Simulation summary

When a vacuum-separated Hf₀.₅Zr₀.₅O₂ (001) slab containing 3 cation planes and constructed from the non-centrosymmetric orthorhombic structure (space group Pca2_1) (polar axis c, Hf and Zr in alternate planes, 1×2 cell, with 1 × (O²⁻ added on the positive face and O²⁻ taken off on the negative face) per 53 Å² cell, faces named by its polarization as cut) is calculated with r2SCAN+rVV10 (remark: not checked against measurements; the film left that phase as it relaxed, and what it became depends on the search), the surface excess energy per unit area relative to the parent crystal, averaged over both sides is 1.758 J/m^2, the relative energy ΔE referenced to monoclinic P21/c bulk is 1006.7 meV per cation, the energy change ΔE on adding charges to the faces of the bare film, per pair (negative if exothermic) is -5.194 eV and the vacuum level difference between the polar faces (positive minus negative) is 0.44 eV. When a vacuum-separated HfO₂ (100) slab containing 2 cation planes and constructed from the non-centrosymmetric orthorhombic structure (space group Pca2_1) (bare slab, in-plane cell relaxed, areas taken before relaxation, polar axis [001]) is calculated with r2SCAN on r2SCAN+rVV10 geometries (remark: not checked against measurements; the film left that phase as it relaxed, and what it became depends on the search), the surface excess energy per unit area relative to the parent crystal, averaged over both sides is 0.877 J/m^2, the relative energy ΔE referenced to monoclinic P21/c bulk is 753.1 meV per cation and the absolute difference in E_vac between the top and bottom surfaces is 0.00 eV. We ran r2SCAN on r2SCAN+rVV10 geometries on an unsupported 3-cation-layer ZrO₂ (100) slab cleaved from the tetragonal P42/nmc phase (indices based on a 3.6 × 3.6 × 5.2 Å unit cell, bare surfaces) (remark: not checked against measurements; the film left that phase as it relaxed, and what it became depends on the search) and found that its surface excess energy per unit area relative to the parent crystal, averaged over both sides is 1.362 J/m^2, its relative energy ΔE referenced to monoclinic P21/c bulk is 1139.7 meV per cation and its absolute difference in E_vac between the top and bottom surfaces is 0.09 eV.